Relaxed structures from a DFT study of these cases:
- an As dangling bond (backed by one As, one Ga and one In) with added SH near the interface of Al2O3 on As-terminated In0.5Ga0.5As(001)
- an As dangling bond (backed by one As, one Ga and one In) near the interface of Al2O3 on As-terminated In0.5Ga0.5As(001)

They can include metastable forms and reference structures, such as a clean host or a free molecule. Learned potentials proposed many of the starting structures, and made any amorphous part.

A periodic cell (Al58As56Ga24H4In24O81S, charge -4), relaxed in r2SCAN:
248
Lattice="11.849 0 0 0 11.7451 0 -0.5169 -0.4714 31.2563" pbc="T T T"
As 7.629 6.949 0.063
As 4.084 4.613 0.175
As 9.608 9.854 0.211
As 7.899 2.022 0.27
As 2.067 1.594 0.385
As 10.607 4.682 0.361
H 5.187 5.659 0.358
As 0.59 6.412 0.528
As 3.55 9.306 0.634
In 5.898 8.464 1.414
In 11.81 2.655 1.549
In 5.649 2.791 1.641
Ga 8.822 5.699 1.747
Ga 2.79 11.405 1.652
Ga 8.642 11.531 1.747
In 11.374 8.564 1.757
Ga 2.572 5.594 1.885
As 4.164 1.185 3.149
As 10.092 1.276 3.084
As 7.307 4.219 3.132
As 4.16 7.089 3.112
As 1.289 10.005 3.129
As 7.238 10.005 3.148
As 1.376 4.023 3.325
As 9.98 7.113 3.397
Ga 2.744 8.54 4.546
Ga 8.665 2.699 4.55
In 11.585 11.479 4.619
Ga 2.814 2.618 4.694
In 5.658 5.604 4.652
In 11.645 5.588 4.717
Ga 8.596 8.609 4.716
In 5.723 11.489 4.667
As 1.381 1.161 6.114
As 7.35 1.222 6.09
As 9.99 4.109 6.107
As 1.418 7.098 6.1
As 7.236 7.094 6.141
As 4.069 10.011 6.078
As 4.137 4.099 6.168
As 10.014 10.04 6.155
In 5.745 2.637 7.618
In 11.622 2.654 7.561
Ga 2.736 5.602 7.565
Ga 8.629 5.596 7.552
In 11.636 8.532 7.584
In 5.649 8.567 7.601
Ga 2.736 11.447 7.584
Ga 8.672 11.513 7.594
As 1.349 4.155 9.023
As 10.017 7.021 9.008
As 7.285 10.045 9.033
As 4.114 1.163 9.056
As 10.042 1.201 9.068
As 7.291 4.161 9.085
As 4.079 7.051 9.055
As 1.384 9.995 9.073
Ga 8.658 8.525 10.44
Ga 2.74 2.685 10.464
Ga 8.681 2.687 10.518
In 11.575 5.564 10.541
Ga 2.729 8.496 10.539
In 11.639 11.471 10.545
In 5.644 5.596 10.572
In 5.733 11.489 10.576
As 10.048 9.919 11.915
As 1.376 1.268 11.953
As 7.335 1.261 12.007
As 4.057 4.088 12.025
As 1.327 7.03 11.997
As 7.247 7.132 11.951
As 4.15 9.938 11.977
As 10.025 4.08 12.055
Ga 2.782 11.496 13.303
Ga 8.798 11.495 13.348
Ga 8.551 5.604 13.369
In 5.762 2.733 13.541
Ga 2.635 5.528 13.487
In -0.223 8.526 13.495
In -0.218 2.603 13.599
In 5.713 8.528 13.601
As 4.133 1.137 14.822
As 9.905 7.018 14.837
As 1.409 10.139 14.787
As 3.96 7.001 14.938
As 7.381 10.178 14.854
As 10.065 1.061 14.995
As 7.263 4.303 15.006
As 1.325 4.11 15.139
Ga 9.033 3.006 16.339
Ga 8.745 8.683 16.276
Ga 2.832 8.778 16.263
In 5.707 -0.226 16.439
Ga 2.748 2.411 16.436
In 5.547 5.638 16.535
In 11.419 5.644 16.483
In -0.128 11.409 16.546
As 0.711 7.875 17.44
As 6.564 7.911 17.537
H 8.488 0.372 17.712
As 7.419 1.45 17.674
As 2.045 0.506 17.823
As 4.51 3.464 17.801
As 10.604 9.371 17.876
As 4.644 9.544 17.857
As 9.98 4.654 18.458
H 1.025 7.573 18.894
Al 3.009 4.046 19.469
O 9.666 -0.178 19.769
O 1.426 4.762 19.812
Al -0.174 3.885 19.948
O 6.938 5.983 19.922
Al 6.929 7.922 19.939
O 0.008 2.077 20.004
Al 1.559 1.137 20.102
Al 7.496 1.825 20.105
Al 8.715 5.847 20.097
O 6.953 9.708 20.168
O 4.547 0.459 20.302
Al 10.42 1.144 20.521
O 8.746 7.631 20.501
Al 8.358 10.755 20.512
O 9.141 2.406 20.573
O 3.849 5.251 20.583
Al 5.653 10.928 20.606
Al 4.54 2.093 20.684
O 2.744 2.58 20.677
O 6.165 2.887 20.706
O 7.156 0.263 20.925
Al 5.508 5.832 20.924
Al 2.145 5.931 21.079
O 5.455 7.603 21.11
O 1.133 -0.02 21.33
O 2.626 7.619 21.408
O 11.184 3.9 21.702
O 8.775 5.043 21.714
O 0.399 6.462 21.656
Al 9.833 8.361 21.737
O -0.311 8.988 21.873
O 9.12 9.99 21.924
Al 4.138 8.419 22.003
O 4.747 10.134 21.996
Al 9.345 3.391 22.076
O 10.509 0.824 22.309
Al 1.075 7.947 22.403
Al 0.642 10.499 22.416
O 4.454 2.75 22.467
Al 6.213 3.399 22.47
O 2.027 4.858 22.541
O 6.253 5.207 22.457
O 7.82 2.637 22.713
Al 2.744 3.269 22.709
Al 0.216 5.066 22.697
Al 7.946 5.98 23.001
O 1.938 9.486 23.038
O 9.315 7.255 23.057
Al 9.743 10.977 23.249
Al 11.437 1.945 23.34
O 1.266 2.521 23.294
Al 4.814 11.068 23.562
O 10.103 3.056 23.745
O 4.095 7.79 23.698
O 5.911 0.828 23.755
O 11.402 10.798 23.868
O 8.479 0.115 24.07
O 3.55 0.594 24.09
Al 7.481 1.575 24.078
O 1.213 7.407 24.111
O 7.104 7.157 24.248
O 6.131 3.218 24.338
Al 4.653 2.018 24.434
O 11.436 5.254 24.369
O 6.142 10.091 24.351
O 8.322 4.939 24.475
O 3.253 3.364 24.598
Al 2.581 8.654 24.577
O 9.063 9.529 24.563
Al 8.829 7.811 24.685
Al 5.391 7.239 24.752
O 3.776 10.044 24.817
O 0.032 1.442 24.981
Al 9.968 4.335 24.974
Al 7.711 10.518 24.983
Al 1.551 2.452 25.187
Al 6.68 4.68 25.167
O 5.114 5.543 25.251
Al 0.787 6.207 25.355
Al -0.118 -0.214 25.461
Al 3.03 -0.23 25.645
Al 3.587 4.698 25.783
O 7.894 1.711 25.881
O 2.457 5.978 25.928
O 1.386 10.781 25.908
O 9.608 7.082 26.013
Al 5.309 9.895 25.969
O 0.993 3.747 26.209
O 2.484 1.365 26.253
O 4.954 2.02 26.257
O 5.274 8.142 26.263
O 2.267 8.506 26.34
O 9.871 3.479 26.513
O 10.425 0.151 26.607
O 7.072 10.232 26.595
Al 9.517 1.696 26.717
Al 6.548 2.389 26.819
O 6.799 4.142 26.805
O 0.295 6.814 26.946
O 4.414 11.164 26.855
Al 10.568 7.669 27.345
O 3.515 3.931 27.408
O 11.189 9.35 27.373
Al 1.18 9.642 27.374
Al 3.518 2.115 27.504
Al 2.15 7.045 27.499
Al 1.123 3.729 27.945
Al 5.208 7.644 27.989
O 3.84 6.564 28.24
Al 10.696 10.903 28.221
O 6.618 6.652 28.257
Al 7.683 10.021 28.258
Al 9.708 3.751 28.393
Al 6.763 4.926 28.411
O 8.477 8.488 28.379
O 0.623 11.242 28.35
O 9.359 1.998 28.472
O 6.865 2.062 28.475
O 1.89 2.217 28.549
O 8.944 11.223 28.541
Al 4.766 11.268 28.62
O -0.462 4.154 28.676
O 8.49 4.979 28.739
O 1.697 5.362 28.685
O 1.811 8.503 28.682
O 4.739 9.171 28.74
O 4.44 1.391 28.873
O 10.374 6.804 28.908
Al 3.634 4.923 28.969
O 6.518 11.183 29.008
Al 7.932 0.821 29.228
O 5.388 4.141 29.188
Al 8.454 6.898 29.172
O 3.057 11.049 29.204
Al 1.702 0.547 29.322
Al -0.057 5.768 29.374
Al 3.131 9.29 29.597
Al 5.626 2.414 29.747
S 10.67 10.884 30.642
H 0.005 10.473 31.134

A periodic cell (Al58As56Ga24H4In24O81S, charge -4), relaxed in r2SCAN:
248
Lattice="11.849 0 0 0 11.7451 0 -0.5169 -0.4714 31.2563" pbc="T T T"
As 4.068 4.646 0.184
As 9.374 9.591 0.244
As 1.893 1.631 0.315
As 7.857 2.005 0.28
As 7.911 7.553 0.261
As 10.518 4.727 0.364
H 5.144 5.705 0.429
As 0.524 6.44 0.527
As 3.409 9.323 0.62
In 11.663 2.649 1.528
In 5.688 8.556 1.547
In 5.608 2.805 1.638
Ga 2.623 11.444 1.587
Ga 8.546 11.41 1.728
Ga 8.832 5.806 1.822
In 11.322 8.635 1.758
Ga 2.484 5.588 1.864
As 4.075 1.195 3.099
As 9.984 1.222 3.051
As 7.258 4.278 3.099
As 4.045 7.066 3.155
As 1.226 10.041 3.153
As 7.14 10.011 3.235
As 1.291 4 3.296
As 10.004 7.154 3.474
Ga 8.603 2.707 4.514
Ga 2.662 8.565 4.569
In 11.513 11.503 4.634
Ga 2.753 2.625 4.669
In 5.607 5.615 4.663
In 11.619 5.56 4.75
In 5.611 11.537 4.681
Ga 8.541 8.605 4.753
As 1.326 1.18 6.115
As 7.277 1.253 6.082
As 9.929 4.095 6.105
As 1.36 7.109 6.125
As 4 10.023 6.097
As 4.073 4.105 6.16
As 7.178 7.096 6.165
As 9.952 10.059 6.174
In 5.684 2.658 7.626
In 11.574 2.666 7.569
Ga 2.694 5.616 7.575
Ga 8.581 5.596 7.557
In 11.574 8.546 7.601
In 5.598 8.59 7.613
Ga 2.672 11.464 7.595
Ga 8.606 11.54 7.594
As 1.305 4.168 9.029
As 9.961 7.03 9.02
As 7.237 10.064 9.044
As 4.06 1.177 9.065
As 9.991 1.214 9.073
As 7.241 4.171 9.095
As 4.039 7.064 9.067
As 1.329 10.008 9.087
Ga 2.7 2.705 10.474
Ga 8.639 2.701 10.522
In 11.538 5.585 10.542
Ga 2.685 8.511 10.546
Ga 8.62 8.549 10.457
In 5.607 5.615 10.585
In 5.687 11.509 10.583
In 11.587 11.486 10.557
As 10.004 9.948 11.946
As 1.334 1.283 11.961
As 7.298 1.277 12.015
As 4.022 4.106 12.038
As 1.289 7.046 12.006
As 7.217 7.144 11.968
As 4.111 9.951 11.983
As 9.994 4.093 12.054
Ga 2.745 11.51 13.307
Ga 8.767 -0.201 13.377
Ga 8.539 5.617 13.378
In 5.736 2.753 13.543
Ga 2.609 5.552 13.493
In 11.597 8.549 13.502
In 11.607 2.635 13.605
In 5.683 8.547 13.606
As 4.109 1.149 14.816
As 9.891 7.03 14.849
As 1.378 10.156 14.802
As 3.933 7.021 14.949
As 7.358 10.195 14.86
As 10.047 1.118 15.041
As 7.246 4.317 15.018
As 1.311 4.132 15.148
Ga 8.722 8.697 16.277
Ga 2.821 8.805 16.28
In 5.664 -0.231 16.436
Ga 2.74 2.427 16.437
Ga 8.926 2.98 16.384
In 5.52 5.652 16.539
In 11.446 5.699 16.494
In -0.14 11.436 16.571
As 0.698 7.92 17.469
As 6.554 7.914 17.537
H 8.461 0.346 17.707
As 7.383 1.416 17.704
As 2.056 0.509 17.818
As 4.529 3.458 17.781
As 10.574 9.396 17.883
As 4.643 9.544 17.882
As 10.014 4.616 18.422
H 0.995 7.6 18.923
Al 3.046 4.021 19.471
O 9.695 -0.17 19.764
O 1.466 4.747 19.804
Al -0.134 3.872 19.934
O 6.972 5.964 19.898
Al 6.971 7.907 19.929
O 0.044 2.069 20.003
Al 1.592 1.126 20.103
Al 7.53 1.806 20.129
Al 8.744 5.818 20.069
O 7.002 9.693 20.157
O 4.585 0.435 20.306
Al 10.459 1.139 20.528
O 8.795 7.603 20.475
Al 8.403 10.742 20.509
O 9.176 2.398 20.569
O 3.891 5.227 20.581
Al 5.698 10.907 20.603
Al 4.567 2.063 20.711
O 2.779 2.556 20.674
O 6.189 2.865 20.711
O 7.196 0.242 20.939
Al 5.548 5.815 20.912
Al 2.192 5.907 21.079
O 5.505 7.586 21.104
O 1.168 -0.032 21.327
O 2.685 7.593 21.405
O 0.45 6.454 21.644
O 11.21 3.914 21.677
O 8.81 5.03 21.691
Al 9.883 8.342 21.714
O -0.262 8.978 21.873
O 9.172 9.97 21.91
Al 4.192 8.403 22.004
O 4.813 10.113 22
Al 9.394 3.384 22.071
O 10.547 0.816 22.311
O 6.295 5.194 22.446
Al 1.132 7.939 22.387
Al 0.693 10.493 22.427
O 4.48 2.733 22.475
Al 6.247 3.386 22.469
O 2.055 4.826 22.536
O 7.863 2.634 22.706
Al 2.768 3.241 22.74
Al 0.249 5.057 22.683
Al 7.986 5.967 22.981
O 9.354 7.239 23.032
O 2.007 9.478 23.009
Al 9.797 10.948 23.246
O 1.292 2.48 23.325
Al -0.385 1.895 23.39
Al 4.888 11.051 23.563
O 5.966 0.822 23.742
O 10.155 3.052 23.743
O 4.154 7.782 23.701
O -0.396 10.805 23.87
O 8.537 0.104 24.053
O 3.61 0.578 24.08
Al 7.539 1.558 24.063
O 1.27 7.407 24.094
O 7.149 7.143 24.242
O 6.16 3.215 24.326
Al 4.699 2.004 24.429
O -0.362 5.246 24.359
O 6.226 10.088 24.363
O 8.363 4.924 24.454
O 9.124 9.51 24.549
O 3.29 3.346 24.608
Al 2.64 8.666 24.555
Al 8.875 7.794 24.661
Al 5.443 7.246 24.772
O 3.865 10.032 24.808
O 0.047 1.421 25.045
Al 10.012 4.338 24.972
Al 7.795 10.52 24.997
Al 6.718 4.673 25.14
Al 1.578 2.423 25.218
O 5.161 5.545 25.254
Al 0.842 6.205 25.33
Al -0.091 -0.252 25.515
Al 3.092 -0.247 25.628
Al 3.641 4.682 25.785
O 1.463 10.72 25.787
O 7.942 1.713 25.859
O 2.499 5.949 25.92
O 9.661 7.036 25.972
Al 5.394 9.902 25.978
O 5.002 1.998 26.249
O 1.032 3.724 26.23
O 2.534 1.334 26.258
O 5.366 8.147 26.297
O 2.353 8.476 26.308
O 9.902 3.481 26.512
O 10.368 0.086 26.579
O 7.159 10.275 26.609
Al 9.565 1.676 26.705
Al 6.596 2.368 26.804
O 6.831 4.132 26.782
O 0.346 6.806 26.918
O 4.463 11.142 26.863
Al 10.618 7.663 27.292
O 11.261 9.341 27.268
Al 1.245 9.628 27.284
O 3.606 3.924 27.415
Al 3.564 2.103 27.507
Al 2.197 7.033 27.475
Al 1.14 3.719 27.961
Al 5.236 7.664 28.029
O 0.672 -0.383 28.094
O 3.881 6.557 28.237
O 8.532 8.469 28.271
Al 7.784 10.038 28.273
Al 10.784 10.836 28.263
Al 9.73 3.747 28.385
Al 6.787 4.906 28.37
O 6.634 6.643 28.356
O 9.404 1.991 28.464
O 6.929 2.06 28.462
O 1.948 2.231 28.548
O 1.847 8.503 28.621
Al 4.803 11.25 28.633
O -0.443 4.147 28.697
O 8.501 4.983 28.745
O 1.727 5.352 28.681
O 9.057 11.2 28.681
O 4.741 9.182 28.785
O 4.5 1.384 28.869
O 10.406 6.798 28.86
Al 3.667 4.919 28.973
O 6.577 11.175 28.998
Al 8.476 6.903 29.101
Al 7.996 0.814 29.249
O 5.46 4.154 29.243
O 3.06 11.071 29.197
Al 1.673 0.537 29.262
Al -0.029 5.768 29.368
Al 3.097 9.315 29.596
Al 5.693 2.396 29.738
H 11.264 8.809 30.039
S -0.411 10.086 30.43

A periodic cell (Al58As56Ga24H4In24O81S, charge -3, net moment 1 μB), relaxed in r2SCAN:
248
Lattice="11.849 0 0 0 11.7451 0 -0.5169 -0.4714 31.2563" pbc="T T T"
As 7.576 6.9 0.049
As 4.086 4.631 0.189
As 7.92 2.097 0.271
H 5.217 5.66 0.344
As 9.615 9.842 0.309
As 1.97 1.601 0.354
As 10.634 4.776 0.383
As 0.611 6.509 0.56
As 3.55 9.33 0.629
In 5.917 8.511 1.395
In 11.801 2.732 1.562
Ga 2.725 11.423 1.61
In 5.658 2.833 1.665
Ga 8.748 11.687 1.714
Ga 8.814 5.74 1.757
Ga 2.596 5.66 1.896
In 11.35 8.598 1.903
As 4.145 1.207 3.115
As 4.186 7.153 3.127
As 7.318 10.077 3.077
As 10.128 1.381 3.152
As 7.317 4.256 3.161
As 1.307 10.047 3.175
As 1.403 4.075 3.327
As 9.956 7.098 3.466
Ga 8.671 2.766 4.608
Ga 2.772 8.593 4.576
In 5.756 11.53 4.601
In 11.613 11.543 4.647
Ga 2.842 2.66 4.684
In 11.672 5.609 4.747
In 5.675 5.662 4.664
Ga 8.604 8.676 4.716
As 1.409 1.225 6.135
As 7.344 1.256 6.098
As 1.432 7.147 6.122
As 4.113 10.079 6.082
As 4.15 4.15 6.173
As 10.006 4.173 6.166
As 7.249 7.161 6.157
As 10.026 10.099 6.166
In 5.756 2.689 7.62
In 11.646 2.703 7.588
Ga 2.755 5.649 7.575
Ga 8.645 5.683 7.582
In 5.667 8.627 7.618
In 11.649 8.592 7.59
Ga 2.767 11.508 7.591
Ga 8.679 11.563 7.603
As 4.13 1.227 9.082
As 10.05 1.252 9.08
As 1.375 4.206 9.05
As 7.305 4.217 9.09
As 4.094 7.106 9.067
As 10.028 7.115 9.054
As 1.402 10.054 9.081
As 7.303 10.098 9.064
Ga 2.755 2.737 10.495
Ga 8.696 2.746 10.517
In 11.595 5.628 10.541
Ga 2.742 8.551 10.541
Ga 8.671 8.61 10.502
In 11.651 11.528 10.546
In 5.666 5.655 10.57
In 5.743 11.543 10.589
As 1.376 1.32 11.976
As 7.346 1.328 12.018
As 4.08 4.159 12.044
As 1.339 7.092 12.007
As 7.271 7.167 11.983
As 4.159 9.989 11.988
As 10.058 10.035 11.983
As 10.045 4.137 12.054
Ga 2.781 11.537 13.305
Ga 8.781 -0.134 13.415
Ga 8.601 5.648 13.39
In 5.768 2.78 13.546
Ga 2.644 5.591 13.489
In -0.214 8.582 13.503
In -0.198 2.693 13.603
In 5.727 8.577 13.596
As 4.125 1.189 14.811
As 1.409 10.191 14.805
As 3.977 7.05 14.937
As 9.933 7.069 14.863
As 7.393 10.221 14.87
As 7.276 4.357 15.03
As 10.09 1.199 15.078
As 1.344 4.176 15.153
Ga 8.756 8.727 16.294
Ga 2.839 8.816 16.264
In 5.65 -0.23 16.401
Ga 2.758 2.463 16.434
Ga 8.808 2.934 16.418
In 11.48 5.732 16.504
In 5.525 5.676 16.562
In -0.112 11.461 16.587
As 0.731 7.939 17.484
As 6.568 7.939 17.528
H 8.433 0.33 17.737
As 7.34 1.384 17.741
As 2.078 0.54 17.817
As 4.531 3.487 17.784
As 10.611 9.42 17.904
As 4.645 9.562 17.863
As 9.977 4.582 18.354
H 1.045 7.639 18.937
Al 3.01 4.01 19.463
O 9.644 -0.197 19.762
O 1.419 4.728 19.781
Al -0.173 3.836 19.906
O 6.917 5.952 19.875
Al 6.93 7.897 19.927
O 0.003 2.036 19.992
Al 8.685 5.791 20.041
Al 1.562 1.11 20.104
Al 7.483 1.794 20.166
O 6.955 9.68 20.174
O 4.551 0.421 20.313
Al 10.416 1.11 20.524
O 8.763 7.574 20.46
Al 8.357 10.724 20.524
O 9.139 2.382 20.554
O 3.839 5.223 20.573
Al 5.657 10.894 20.633
Al 4.521 2.044 20.736
O 2.745 2.546 20.66
O 6.136 2.853 20.716
Al 5.498 5.804 20.902
O 7.156 0.226 20.96
Al 2.139 5.903 21.061
O 5.459 7.575 21.095
O 1.135 -0.055 21.321
O 2.635 7.587 21.405
O 11.159 3.912 21.639
O 0.396 6.449 21.621
O 8.76 5.018 21.667
Al 9.844 8.315 21.71
O -0.308 8.96 21.873
O 9.126 9.941 21.914
Al 4.146 8.385 22.008
O 4.757 10.099 22.014
Al 9.346 3.373 22.052
O 10.506 0.788 22.303
O 6.25 5.186 22.431
Al 1.084 7.919 22.4
Al 0.643 10.472 22.419
O 4.431 2.729 22.483
Al 6.201 3.382 22.477
O 1.998 4.822 22.517
O 7.814 2.613 22.689
Al 2.724 3.25 22.748
Al 0.191 5.052 22.658
Al 7.94 5.956 22.973
O 9.311 7.224 23.035
O 1.938 9.457 23.04
O 1.246 2.477 23.311
Al 9.732 10.909 23.265
Al 11.42 1.884 23.366
Al 4.818 11.041 23.58
O 5.906 0.814 23.742
O 10.11 3.037 23.709
O 4.106 7.766 23.7
O 11.403 10.784 23.869
O 8.481 0.089 24.064
O 3.552 0.572 24.093
Al 7.481 1.548 24.063
O 1.236 7.354 24.095
O 7.103 7.132 24.231
O 6.128 3.204 24.329
O 11.429 5.231 24.334
Al 4.648 1.999 24.438
O 8.323 4.911 24.441
O 6.154 10.088 24.382
O 3.24 3.353 24.603
Al 2.589 8.623 24.575
O 9.058 9.504 24.553
Al 8.821 7.782 24.667
Al 5.398 7.223 24.764
O 3.781 10.021 24.825
Al 9.969 4.313 24.945
O -0.008 1.428 25.028
Al 7.724 10.509 25.018
Al 1.524 2.439 25.206
Al 6.692 4.66 25.163
O 5.129 5.522 25.254
Al 0.819 6.131 25.331
Al -0.141 -0.246 25.481
Al 3.028 -0.246 25.645
Al 3.607 4.677 25.793
O 7.881 1.689 25.868
O 2.487 5.964 25.924
O 1.384 10.767 25.894
O 9.581 7.052 26.006
Al 5.316 9.887 25.992
O 2.475 1.353 26.248
O 0.979 3.768 26.195
O 4.943 2.022 26.259
O 5.285 8.131 26.271
O 2.265 8.486 26.334
O 9.868 3.455 26.48
O 10.35 0.08 26.585
O 7.088 10.238 26.63
Al 9.508 1.665 26.699
Al 6.543 2.372 26.818
O 6.813 4.123 26.8
O 0.307 6.768 26.899
O 4.416 11.166 26.856
Al 10.606 7.608 27.297
O 11.187 9.306 27.302
Al 1.173 9.624 27.342
O 3.494 3.918 27.419
Al 3.499 2.103 27.513
Al 2.141 7.024 27.491
Al 1.113 3.735 27.941
Al 5.203 7.638 28.001
O 3.828 6.56 28.248
Al 10.655 10.821 28.202
Al 9.699 3.745 28.345
O 6.61 6.636 28.254
Al 7.667 10.038 28.314
O 0.564 11.245 28.3
O 9.35 1.994 28.448
Al 6.761 4.912 28.408
O 6.856 2.054 28.475
O 1.859 2.206 28.531
O 8.43 8.502 28.453
O 8.958 11.218 28.642
Al 4.743 11.268 28.629
O 11.371 4.144 28.671
O 8.492 4.968 28.731
O 1.679 5.356 28.697
O 1.778 8.494 28.67
O 4.715 9.175 28.734
O 4.425 1.386 28.884
O 10.382 6.804 28.888
Al 3.625 4.919 28.98
O 6.498 11.198 29.037
O 5.378 4.131 29.176
Al 8.441 6.892 29.181
O 3.007 11.047 29.171
Al 1.637 0.535 29.3
Al 7.935 0.837 29.251
Al -0.082 5.74 29.417
Al 3.099 9.29 29.585
Al 5.616 2.413 29.745
H -0.33 8.954 30.211
S 11.023 10.169 30.533
